Calculated properties

crystal & symmetry & functional & permittivity at 633 nm (ε1) & permittivity at 633 nm (ε2) \\
\hline
Mg$_3$CuGa$_3$ & C2/m & r2SCAN & -5.3 & 22 \\